AlH2(CH3O)* dissociation to AlH2* + CH3O* on Al3Ta(110)-Al was studied in harmonic transition-state theory on r2SCAN+rVV10//rev-vdW-DF2 (remark: the same calculation in rev-vdW-DF2 missed its lab check on barriers), where its log10 of the forward rate constant in s⁻¹ at 200 °C equals 5.8, its log10 of the forward rate constant in s⁻¹ at 300 °C equals 7.2, its log10 of the forward rate constant in s⁻¹ at 400 °C equals 8.2 and its log10 of the reactive sticking probability at 300 °C equals 0.0.
Within harmonic transition-state theory on optB88-vdW//rev-vdW-DF2, the reaction RuH(PF2)2(PF3)* → RuH(PF2)2* + PF3* on Ru(0001) (remark: the same calculation in rev-vdW-DF2 missed its lab check on barriers; only an estimate, as no saddle converged) is found to have a log10 of the forward rate constant in s⁻¹ at 200 °C of -0.2, a log10 of the forward rate constant in s⁻¹ at 300 °C of 2.1, a log10 of the forward rate constant in s⁻¹ at 400 °C of 3.8 and a log10 of the reverse rate coefficient in s⁻¹ per surface site at 300 °C, for unit coverages of the reacting species of 2.4.
C on Ti's site in anatase TiO2 in I41/amd was studied in r2SCAN meta-GGA, where its unpaired-electron count n_unp at a net charge of +4 equals 0.0, its unpaired-electron count n_unp at a net charge of +3 equals 1, its unpaired-electron count n_unp at a net charge of +2 equals 0.0 and its unpaired-electron count n_unp at a net charge of 0 equals 0.0.
Within r2SCAN+rVV10, a shorted Hf0.5Zr0.5O2-based FeCAP (Pca21 phase, (001) orientation) with CoSi2(001) electrodes terminated by cobalt (8 cation planes thick, ordered alloy, fluorite-type CoSi2 strained to fit the film, abrupt single-domain model, polarization counted from cubic fluorite, polarized from bottom to top, with one O vacancy in the outermost layer at the bottom interface, one per 53 Å², neutral cell) (remark: not checked against measurements; the electrode is strained by up to 5.1%) is found to have a VFE (uncorrected, relative to O2 at 0 K) of 4.49 eV, a Bader electron transfer from the defect to the bottom electrode atoms of 0.83 and a ΔNe (Bader, defect to top electrode's own atoms) of 0.07.
Within HSE06-D3(BJ)//r2SCAN+rVV10, the reaction [C4H10O3Si]H* + MoO2Cl2 → [C4H10O3Si]MoO2Cl* + HCl at a full inhibitor layer of butyltrihydroxysilane (bound by Si(nBu)(OH)3 + OH* → SiC4H11O3* + H2O; 3.6 per nm²), less one molecule per cell, on a-Al2O3 (7.2 OH/nm²) (supercell area of 1.11 nm²) (remark: not checked against measurements; one patch of a glass that a learned potential made; the reference layer relaxed to a lower form; the slab has a lower form) is found to have a reaction energy with the products still adsorbed, referenced to the separated reactants of -0.51 eV.
Within ωB97M-V/C-PCM//B3LYP-D4, the aqueous cleavage of the Si-N bond of SiF3-N(SiH3)2 (a cluster model of silicon nitride) by NH2OH (by its O) (3 further explicit waters, etchant at 1 mol/L, associative path) (remark: this method missed its lab check) is found to have a Gibbs energy change ΔG for forming the prereaction complex from the separated reactants at 25 °C of 32.4 kJ/mol, a first transition-state free energy with respect to infinitely separated reactants (silicon–oxygen bond formation and hydrogen transfer, 25 °C) of 42.0 kJ/mol, a G_rel of the 1st intermediate (adduct, T = 25 °C, referenced to separated reactants) of -18.1 kJ/mol, a TS2 free energy vs. free reactants (2 H transfers, 25 °C) of 39.7 kJ/mol, a ΔG(separated reactants → adduct Int2) at 25 °C of 17.6 kJ/mol and a ΔG(TS3, Si–O formation) vs. separated reactants at 25 °C of 34.9 kJ/mol.
Within r2SCAN meta-GGA, an O atom (neighbours Ga at 1.91 Å (which has 4 O), In at 2.14 Å (5 O), In at 2.25 Å (6 O), In at 2.38 Å (5 O); 2.7 Å from the defect) at an O vacancy holding one H (charge +1; as H on metal; the missing O was bonded to 2 In and 1 Ga; nearest metals Ga at 1.8 Å, In at 2.3 Å, In at 2.4 Å, Ga at 3.3 Å and In at 3.4 Å) in low-density amorphous InGaZnO4 (5.24 g/cm³) (remark: not checked against measurements; a learned potential made the glass; without the cell's charged background, about 0.2 eV higher per unit of positive charge; with the core hole its sign may differ) is found to have an initial-state O 1s core-level binding energy shift relative to the O average in the defect-free film of 0.36 eV and a ΔEB(O 1s, initial state) with respect to the same site in the defect-free cell of 0.58 eV.
PCl3 adsorbed on Si(100)-(2×1), with one H on each dimer atom (coverage 0.85 per nm², reacted: split into PCl2 (on Si) and Cl (on Si), 1 P-Cl bond opened) was studied in r2SCAN+rVV10 (remark: not checked against measurements; other products may be lower), where its reactive adsorption energy from the gas (negative if exothermic) equals -0.98 eV.
a Ruddlesden-Popper Sr4Ti3O10 supercell (2 f.u.) containing 2 La on the Sr sublattice and 2 Al on the Ti sublattice (lowest arrangement found, stress-free, space group P1, the ideal Ruddlesden-Popper cell's axes a ≤ b) was studied in GGA-PBEsol (remark: not checked against measurements; functionals disagree on whether it's polar; includes local shifts around the defects), where its average polar displacement of Ti along a equals 0.001 Å, its average polar displacement of Ti along b equals 0.001 Å and its avg. Ti polar shift ∥ c equals 0.015 Å.
Within r2SCAN meta-GGA, a Zn atom (bonded to 4 O at 1.95 to 2.03 Å) in In-Zn-O in the amorphous phase (In:Zn at. ratio 1:1) (undefected host, quenched structure no. 2) (remark: such values missed their lab check; a learned potential made the glass) is found to have a ⁶⁷Zn quadrupole coupling C_Q (eQV_zz/h) of 22.7 MHz and an asymmetry ηQ of the quadrupole coupling tensor of 0.70.
the gas-phase reaction S(OMe)2 → SH(OMe) + HCHO was studied in transition-state theory on r2SCAN-D4//PBE0-D3(BJ) (remark: not checked against measurements), where its log10[k∞(200 °C)/s⁻¹] equals -19.4, its log10[k∞(300 °C)/s⁻¹] equals -13.7 and its log10[k∞(400 °C)/s⁻¹] equals -9.7.
Within transition-state theory on r2SCAN+rVV10, the reaction CH3(g) + H* → CH4(g) (abstraction by a radical) at a surface Si atom on H-covered 4H-SiC(11-20) (1.07 nm² cell) (remark: this method missed its lab check on barriers) is found to have a log10 of the rate in s⁻¹ per unoccupied site for gas-phase reactant at 1 Torr crossing the barrier at 1100 °C of 3.8, a log10 of the rate in s⁻¹ per unoccupied site for gas-phase reactant at 1 Torr crossing the barrier at 1350 °C of 3.9 and a log10 of the rate in s⁻¹ per unoccupied site for gas-phase reactant at 1 Torr crossing the barrier at 1600 °C of 4.1.
Within r2SCAN ΔSCF on HSE06 geometries, a Si atom (bonded to 3 Si at 2.35 to 2.42 Å; 0.0 Å from the defect's centre; 0.4 Å into the Si from the Si/SiO2 interface at the channel's lower face) at a Si dangling bond (backed by three Si) (charge -1; 0.4 Å into the Si from the Si/SiO2 interface at the channel's lower face) in a stack of film of Hf0.5Zr0.5O2 on SiO2-covered Si(001) (remark: atoms' shifts narrowly missed their lab check; one small model of the interface; the frozen core made Si's shifts 12% too large in test molecules) is found to have a Si 2p core-level shift relative to the same atom in the defect-free structure of -1.42 eV.
an excess Ru atom in non-crystalline Nb2O5 (net charge 0, mean of the cells) was studied in r2SCAN meta-GGA (remark: a learned potential made the glass), where its q_Bader(Ru) at the migration saddle equals 0.72 e, its M_tot at the migration TS equals 0 Bohr magnetons, its dNN(Ru) at the migration transition state equals 1.99 Å and its distortion energy of the amorphous matrix at the saddle point for migration equals 3.39 eV.
Within r2SCAN+rVV10, SiH4 adsorbed on α-cristobalite SiO2(101) with 4.9 Si-CH3 per nm² (adsorbed without dissociation, 0.61/nm²) is found to have a net Bader charge of the adsorbate of 0.01 e and an adsorption-induced change in vacuum level, ΔE_vac of 0.04 eV.
The reaction Hf* + Hhfac(g) → Hf(hfac)* + H* (on O) at a top Hf atom (originally bonded to 5 O) on bare a-HfO2 (cell area 1.19 nm²) was studied in HSE06-D3(BJ)//r2SCAN+rVV10 (remark: not checked against measurements; one patch of a glass that a learned potential made), where its reaction energy of the ligand's uptake equals -3.37 eV.
Within r2SCAN on HSE06 geometries, a complex of C replacing N and O in an interstitial position in beta-Si3N4 in No. 176 (charge 0, spin 1/2, on the N site with 3 Si at a mean 1.74 Å, about Cs symmetry, nucleus: N with 3 Si at 1.72 to 1.75 Å, 2.61 Å from the atom with the most spin, mean of 2 alike) (remark: in a test radical the isotropic part was over 25% off the all-electron value) is found to have an isotropic ¹⁴N hfcc of -0.64 MHz and a ¹⁴N anisotropic hyperfine constant b (A∥ = a + 2b) of 0.55 MHz.
Within HSE06 hybrid DFT, an As dangling bond (backed by one Al, one Ga and one In) with added H near the interface of Al2O3 on As-terminated In0.5Ga0.5As(001) (0.8 Å deep in In0.5Ga0.5As, measured from interface 2, its As-terminated (001) bottom face adjoining Al2O3) (remark: one site in one model) is found to have a net spin moment, q = 0 of 0.00 Bohr magnetons.
the Σ43 (556)[1-10] symmetric tilt grain boundary in bcc Nb was studied in r2SCAN + Landauer transport (remark: this method missed its lab check; a lower structure may exist; may not be converged), where its resistance-area product equals 0.472 fΩ m², its R̄ equals 47.0 % and its conductance per area from the Landauer formula equals 0.9942 ×10¹⁵ S/m².
An O atom (bonded to 1 In, 1 Ga and 1 Zn at 1.83 to 2.16 Å) in a-In–Ga–Zn–O with cation ratio In:Ga:Zn = 1:3:2 (undefected host, quenched structure no. 2) was studied in r2SCAN meta-GGA (remark: such values missed their lab check; a learned potential made the glass), where its electric quadrupole coupling constant C_Q of the O-17 nucleus equals 4.67 MHz and its asymmetry ηQ of the quadrupole coupling tensor equals 0.37.
the reaction C2HCl3(g) → CCl2(g) + CHCl(g) (parent molecule: trichloroethylene) was studied in r2SCAN-D4//ωB97X-D3(BJ) (remark: not checked against measurements; a ground state's spin is unsure), where its bond dissociation energy (BDE) at 0 K equals 5.69 eV.
ordered Mg0.5Cd0.5Ag in No. 225 was studied in RPBE + Boltzmann transport with electron-phonon scattering (remark: the same calculation in r2SCAN missed its lab check), where its ρph(295 K) equals 5.31 μΩ-cm and its electron mean free path λ at 295 K, from the ρλ product and the phonon-limited resistivity equals 18.3 nm.
Within r2SCAN+rVV10//rev-vdW-DF2, Me-amd* + CH3OH* → HMe-amd* + CH3O* on the Ni(111) surface (HMe-amd: N,N'-dimethylacetamidine, Me-amd: N,N'-dimethylacetamidinate) (remark: not checked against measurements) is found to have a reaction energy relative to isolated adsorbed species, without coadsorbate interactions of -0.36 eV.
a free-standing (100) slab of polar orthorhombic (Pca21) Hf0.5Zr0.5O2 with 2 cation layers (polar along c, Hf and Zr ordered in alternate layers, after adsorption of 2 H2O on each face of the 26 Å² cell) was studied in r2SCAN+rVV10 (remark: not checked against measurements), where its mean d(M–O_2c) at the P⁻ surface equals 2.01 Å, its average partial charge (Bader) of O with cation coordination number 2 at the negative polar surface equals -1.26 e, its mean d(M–O_3c) at the P⁻ surface equals 2.14 Å, its average partial charge (Bader) of O with cation coordination number 3 at the negative polar surface equals -1.34 e, its mean d(M–O_4c) at the P⁻ surface equals 2.18 Å and its average partial charge (Bader) of O with cation coordination number 4 at the negative polar surface equals -1.33 e.
Within r2SCAN meta-GGA, the coherent twin boundary on (111) in AlAs in F-43m (a rotation twin, with 10×10²⁰ free holes per cm³) is found to have a dilatation normal to the fault plane of 0.016 Å.
Within r2SCAN-D4//ωB97X-D3(BJ), gaseous GeEt3 (name: triethylgermanium) (remark: not checked against measurements) is found to have an IP_vert of 7.04 eV, an adiabatic ionisation energy of 6.12 eV, an electron affinity at the fixed neutral geometry of 0.51 eV, an adiabatic electron affinity (AEA) of 1.23 eV and a first VDE of the corresponding monoanion of 1.70 eV.
an isolated pair of neutral Kr and W atoms (lowest electronic state found, classical scattering by the repulsive part of the potential, Kr striking W at rest, by laboratory energy) was studied in scalar-relativistic r2SCAN (remark: not checked against measurements), where its nuclear stopping cross-section Sn(E) at E = 146 eV equals 319 eV Å², its nuclear stopping cross-section Sn(E) at E = 437 eV equals 605 eV Å², its nuclear stopping cross-section Sn(E) at E = 1456 eV equals 1130 eV Å² and its nuclear stopping cross-section Sn(E) at E = 4367 eV equals 1870 eV Å².
Pca2₁ ZrO2 with 6.25% Cd on cation sites, compensated by vacancies on 3.12% of O sites (fully relaxed, single Zr30Cd2O62 SQS) was studied in GGA-PBEsol (remark: not checked against measurements), where its direction-averaged optical permittivity equals 5.45.
The band of the N-H stretch of weakly hydrogen-bonded NH bonded to Al and Si (one mode per cell) at the reacting site after the step N-H* + SiMe3(NMe2) → N-SiMe3* + HNMe2 on (NH2 + H)/AlN(10-10) at full coverage (one NH2 atop each surface Al, one H atop each surface N) (simulation cell of 0.9 nm²) was studied in r2SCAN+rVV10 (remark: the product may have lower forms), where its avg. bond length (stretching bonds) equals 1.022 Å, its Cartesian interatomic force constant along the bond equals 38.3 eV/Å² and its hydrogen-bonded H···N separation equals 2.33 Å.
amorphous indium gallium tin oxide (In:Ga:Sn = 4:1:1 in atomic ratio) with interstitial hydrogen (simulation cell of 155 atoms, sample ID 1, Fermi level at the conduction band bottom, energies vs. ½H2) was studied in HSE06 (relaxed in HSE06) (remark: a learned potential made the glass; the activation energy is too high, to judge by measurements), where its E_f + Em (lowest formation energy, long-range migration barrier), q = +1 equals 0.01 eV.
Within LC-ωPBE-D3(BJ)/SMD//B3LYP-D4, the aqueous cleavage of the Ga-P bond of GaCl2(H2O)-PH2 (a cluster model of GaP) by HF (3 further explicit waters, etchant at 1 mol/L, a path on which the metal first binds the new group) (remark: this method missed its lab check; the change with temperature is unreliable; the metal has fewer neighbors than in many solids, so may react far more easily than its film; the metal may hold too few waters; ωB97M-V's barriers on metals are below measured ones) is found to have a log10 of the reaction rate per bond in 1/s from the Eyring equation at 80 °C with 1 M etchant of 6.6.
Within scalar-relativistic MP2, a pair of neutral F and Al atoms in vacuum (head-on approach along the lowest potential curve found, at the stated c.m. energy) (remark: not checked against measurements) is found to have a r_min at 1000 eV of 0.3227 Å and a r_min at 3000 eV of 0.1918 Å.